DFT results

At the r²SCAN level, an O atom (bonded to 1 In and 3 Zn; 3.28 Å from the defect) at an O vacancy holding one H (charge +1; as H on metal; the missing O was bonded to 3 In and 1 Zn; nearest metals Zn at 1.8 Å, In at 2.1 Å, In at 2.4 Å, In at 2.5 Å and Ga at 3.6 Å) in amorphous-phase InGaZnO4 (remark: such values missed their lab check; a learned potential made the glass) shows a ¹⁷O quadrupolar coupling constant C_Q of 3.19 MHz and a quadrupole asymmetry parameter η of 0.67.